Computed values

* monoclinic HfTiMo2C4 [C2/m]: PET-OMAD-S (machine-learned potential) ΔE_f -0.5 eV per atom